1 ML H(fcc)/Ru(0001), surface Ru atom (bonded to 2 H and 9 Ru, and to O of the adsorbate; level with the adsorbate-free surface's top heavy atom; one of 3 alike) beside reacted O2 (turned into HO2 (with H from the slab, on Ru)), surface concentration Γ = 0.99 nm⁻² by PBEsol ΔSCF on r2SCAN+rVV10 geometries (remark: other products may be lower) → ruthenium 3d5/2 electron binding energy below the Fermi level after calibration against a single experimental peak 279.99 eV, binding energy offset of the ruthenium 3d5/2 photoemission peak from the substrate's own peak 0.00 eV
pseudomorphic Al on Rh(110), 2 monolayers by r2SCAN+rVV10 (remark: the slab's magnetism may be an artefact) → electron work function 4.50 eV, nearest-neighbour distance between first-layer atoms and substrate Rh atoms 2.54 Å, net Bader charge per atom of the first layer 1.72 e, unsigned Hirshfeld spin moment per atom in the outermost layer 0.00 Bohr magnetons
GaNi2Y2 (Immm), relaxed using the r2SCAN functional, a the shortest axis and c the longest by PBEsol + Boltzmann transport with a constant mean free path (remark: the same calculation in r2SCAN missed its lab check; so anisotropic that a polycrystal's value can lie far from the mean) → apparent carrier concentration from the magnitude of the mean Hall coefficient at 295 K 2.30 ×10²² cm⁻³, μH/λ at 295 K (mean free path λ in nm) 1.90 cm² V⁻¹ s⁻¹
reaction Cu(hfac)2(g) + 4 [AlH(CH3)2]2(g) → CuAl2(s) + 2 Al(hfac)(CH3)2(g) + 4 Al(CH3)3(g) + 4 H2(g), hfac: hexafluoroacetylacetonate by r2SCAN+rVV10//rev-vdW-DF2 (remark: this method missed its lab check, putting depositions too far uphill) → reaction energy from total electronic energies -2.42 eV, reaction free energy ΔG(T = 200 °C, pi = 1 bar for each gas) -5.99 eV, reaction free energy ΔG(T = 300 °C, pi = 1 bar for each gas) -6.68 eV, reaction free energy ΔG(T = 400 °C, pi = 1 bar for each gas) -7.37 eV
pair of neutral Ti and Ni atoms in vacuum, pair energy minus the sum of the isolated-atom energies, lowest state found by scalar-relativistic LDA (remark: not checked against measurements) → pair interaction energy at an interatomic distance of 1.8 Å -4.393 eV
non-crystalline InGaZnO4, Zn atom (bonded to 4 O; to 5 O without the defect; 2.42 Å from the defect) at an O vacancy (charge 0; the missing O was bonded to 2 In, 1 Ga and 1 Zn; nearest metals In at 2.0 Å, In at 2.1 Å, Ga at 2.4 Å, Zn at 2.4 Å and In at 3.2 Å) by r2SCAN meta-GGA (remark: such values missed their lab check; a learned potential made the glass) → ⁶⁷Zn quadrupolar coupling constant C_Q -20.3 MHz, electric-field-gradient (EFG) asymmetry η 0.72
wz-AlN with a cation-site In concentration of 33.3%, (0001) film, biaxial strain ε = -1%, one quasi-random cation arrangement in an Al32In16N48 cell by r2SCAN meta-GGA (remark: the same calculation in r2SCAN+rVV10 missed its lab check) → squared thickness-mode coupling factor k_t² 3.6 %
the gas-phase reaction LaCp2Et → LaCp2 + Et by ωB97M-V//PBE0-D3(BJ) (remark: not checked against measurements) → bond dissociation enthalpy at 298 K 266.1 kJ/mol, Gibbs free energy of reaction at 298 K and 1 bar 221 kJ/mol, Gibbs free energy of reaction at 500 K and 1 bar 189 kJ/mol, Gibbs free energy of reaction at 700 K and 1 bar 157 kJ/mol
HfO2 in the tetragonal P42/nmc phase with 6.25% silicon substitution on the cation sublattice, σ = 0, single SQS configuration, Hf30Si2O64 by r2SCAN+rVV10 (remark: the tetragonal cell is distorted, and is tetragonal only on average) → crystallographic density 10.160 g/cc
diamond cubic Si (Fd-3m), interstitial O, charge 0, C2 symmetry by r2SCAN meta-GGA → mean bond length d_O–Si from the defect O to its 2 nearest Si atoms (64-atom host supercell, 1×1×1 k-mesh) 1.615 Å, total spin magnetic moment 0 Bohr magnetons
cubic diamond (C), La substitutional, defects of charge -1, ignoring scattering from mobile carriers by r2SCAN + T-matrix and Boltzmann transport (remark: this method missed its lab check on dopants that give free carriers) → lattice thermal conductivity κL (300 K, 1e17 defects/cm³) 2330 W/mK, lattice thermal conductivity at 300 K for a defect concentration of 1 × 10¹⁸ cm⁻³ 2150 W/mK, lattice heat conductivity for 1 × 10¹⁹ defects per cubic centimeter at 300 K 1340 W/mK, lattice thermal conductivity at 300 K for a defect concentration of 1 × 10²⁰ cm⁻³ 372 W/mK
Ag (Fm-3m), shear displacement of 1/6[11-2] across the (111) slip plane, 3% compressive strain normal to the plane, including the work done against the constant normal stress by r2SCAN meta-GGA (remark: not checked against measurements) → unstable stacking fault energy γ_usf with relaxation only normal to the slip plane 143 mJ/m², fraction of the full slip at which the generalized stacking fault energy peaks, relaxed only along the normal 0.52, peak restoring shear stress from the GSFE curve, normal-only relaxation 2.60 GPa, GSFE at full slip (normal relaxation only) 27.8 mJ/m²
dissociative electron capture by gaseous GeCl2 to give GeCl⁻ and atomic chlorine by CCSD(T)//ωB97X-D3(BJ) (remark: not checked against measurements) → thermodynamic threshold (T = 0 K) 2.73 eV
subsurface interstitial C under the Al/Ni-terminated NiAl(110) surface, 1.4 C atoms/nm², most stable site 2.15 to 4.3 Å deep by BEEF-vdW on rescaled rev-vdW-DF2 geometries (remark: the same calculation in rev-vdW-DF2 missed its lab check on pure metals; a whole plane shifted sideways, so it may depend on the slab's size) → absorption energy (C referenced to gas-phase CH4 − 2 H2, negative = exothermic) 3.95 eV, ΔE vs. C(ads) 1.69 eV
4-layer WS2 homostructure with AbA CaC AcA CbC interlayer registry, stacking listed bottom to top, anions in uppercase by rev-vdW-DF2 with spin-orbit coupling (remark: not checked against measurements) → calculated energy band gap 1.0 eV
benzotriazole adsorbed on dried amorphous SiO2, with strained, exposed Si and 1.4 free OH per nm², coverage 0.69 × 10¹⁴ cm⁻², molecular state by rev-vdW-DF2//r2SCAN+rVV10 (remark: the same calculation in r2SCAN+rVV10 missed its lab check; one small patch, and a learned potential made the glass; the surface is metastable, as it has a lower form) → E_ads (negative for stable adsorption) -1.62 eV
the gas-phase dissociative ionization e⁻ + MoMeF4 → MoMeF3 + F⁺ + 2 e⁻ by B2GP-PLYP-D3(BJ)//ωB97X-D3(BJ) (remark: not checked against measurements) → thermodynamic threshold (T = 0 K) 21.47 eV
Au (FCC) Sigma 11 (441)/(-2-25)[1-10] asymmetric tilt GB by DFT (PBEsol) (remark: not checked against measurements; a lower structure may exist; the work of separation may be too high; may not be converged; may depend on the cell's size) → separation work 1.93 J/m²
CH3NH* → CH3* + NH* on Si-terminated TaSi2(10-12) by optB88-vdW//rev-vdW-DF2 (remark: the same calculation in rev-vdW-DF2 missed its lab check; the surface itself rearranges) → transition-state energy relative to the adsorbed reactant 2.07 eV
reaction RuH2(PF3)3(g) + e⁻ → RuH(PF3)3(g) + H⁻(g) by ωB97M-V//ωB97X-D3(BJ) (remark: not checked against measurements) → thermodynamic threshold (T = 0 K) 2.36 eV
gas-phase reaction C6H5NH2 + Si(OCH3)(OSiH3)3 → CH3OH + Si(OSiH3)3(NHC6H5), second reactant: a molecular model of a methoxy group; surface modeled: silica by r2SCAN-D4//ωB97X-D3(BJ) (remark: not checked against measurements) → activation enthalpy at 298 K relative to the separated reactants on the singlet surface 125.8 kJ/mol
aqueous equilibrium [VOCl(OH)(H2O)3]⁺ + Cl⁻ + H⁺ ⇌ [VOCl2(H2O)3]⁺ + H2O by LC-ωPBE-D3(BJ)/SMD//B3LYP-D4 with no outer waters and a literature proton hydration energy (remark: not checked against measurements, and ωB97M-V/SMD's mean absolute error on binding constants is 8.1 log units) → log_10 K (25 °C) -1.0
O vacancy with added N near the amorphous SiO2/amorphous InGaZnO4 interface, 0.8 Å into the a-InGaZnO4 from interface 1 by HISS (remark: one site in one model; includes a wider rearrangement of the stack; the same calculation in HSE06 missed its lab check) → E(+3/0) − EV, with EV of amorphous InGaZnO4 2.54 eV
gaseous FeCl(CO)3, name: tricarbonylchloroiron by ωB97X-D3(BJ) (remark: a ground state's spin is unsure) → ZPE 0.718 eV, ω_min (harmonic) 51 1/cm, highest ν_harm 2246 1/cm
[Ce(HO2)2(OH)(H2O)4] (solvent: water), roughly square antiprismatic, doublet, ligand bound by 2 O and 1 OH, protonated at O and coordinated O; ligand, in any protonation state: peroxide by B3LYP-D4/C-PCM with no outer waters → O–H distance for the bond involving the most positive hydrogen atom 0.970 Å, zero-point energy correction 361.8 kJ/mol, coordination number of Ce 8
isolated slab with 5 metal-atom layers built from bulk P21/c ZrO2 in the (111) orientation, NH substituted for O on both faces, 4 per face per 49 Å² cell by PBEsol on r2SCAN+rVV10 geometries (remark: not checked against measurements) → specific surface energy (mean of both faces, relative to the crystal and free NH3 and H2O at 0 K) 2.6 J/m², ΔE vs. bulk m-phase (P21/c) and free NH3 and H2O at 0 K 811.7 meV per cation, E(products) − E(reactants) per O replaced by NH when the bare slab reacts with NH3 and liberates H2O 1.040 eV
zinc- and silicon-codoped wurtzite GaN, with 8.33% and 8.33% of cation sites occupied, respectively, no applied stress, one quasirandom Ga40Zn4Si4N48 supercell, lowest-energy route found for polarity inversion of 48 f.u., path unconstrained by HSE06 on r2SCAN+rVV10 geometries → calculated energy band gap (at the transition state) 2.9 eV
TiN(100) (clean surface), reaction WCl5 → WCl4* + Cl* at a full inhibitor layer of acetylacetone (enol) (bound by Hacac → C5H7O2* + ½ H2; 3.4 per nm²), less one molecule per cell,, cell footprint 1.78 nm² by rev-vdW-DF2//r2SCAN+rVV10 (remark: not checked against measurements; its electronic state is in doubt) → ΔE_rxn (separated reactants → adsorbed products) -3.57 eV
(111) CaF2, reaction Ca(CH3)* + F* → Ca vacancy + CaF(CH3)(g) at a top Ca atom (originally bonded to 7 F), simulation cell with a 1.52 nm² cross-section parallel to the surface by r2SCAN+rVV10 (remark: not checked against measurements) → desorption energy of the volatile etch product 6.12 eV
amorphous HfO2 film surface with an areal OH density of 6.7/nm², reaction O-H* + Hf(MeCp)2Me(OMe) → O-Hf(MeCp)2(OMe)* + CH4 (Hf(MeCp)2Me(OMe) = methoxo(methyl)bis(methylcyclopentadienyl)hafnium) at a full inhibitor layer of (dimethylamino)trimethylsilane (bound by SiMe3(NMe2) + H* → SiC3H9* + C2H7N; 2.5 per nm²), less one molecule per cell,, 1.19 nm² slab cell, gas phase at 10 Pa by transition-state theory on HSE06-D3(BJ)//r2SCAN+rVV10 (remark: not checked against measurements; a spectator ligand has slipped on or left its metal; an unconfirmed saddle; one patch of a glass that a learned potential made; with estimated vibrations) → Arrhenius activation energy referenced to the adsorbed state at 250 °C 1.53 eV, common logarithm of the forward reaction rate coefficient (per second, from the adsorbed state) at 250 °C -4.2, log10 of the reverse rate constant in s⁻¹ at 250 °C -3.5, log10 of the reactive sticking probability at 250 °C -10.7
clean InP(001) with the (2×4) mixed-dimer reconstruction, reaction InCH3(g) → InCH3* (adsorption of a growth species), cell cross-section 2.77 nm² parallel to the surface by r2SCAN+rVV10 (remark: not checked against measurements; includes a rearrangement of the surface) → reaction energy for adsorption (negative if exothermic) -1.65 eV
Pt (Fm-3m), freestanding (111) thin film (t = 0.9 nm), 4-monolayer film, J ∥ [1-21], 300 K by DFT (PBEsol) (remark: not checked against measurements) → ballistic electrical conductance per unit transverse length 21.3 G₀/nm, area-specific ballistic conductance G_bal/A 1.83 ×10¹⁵ S/m², ballistic conductance per area normalized to the bulk value 0.844, electrical conductivity normalized to the bulk value for the same constant relaxation time 0.755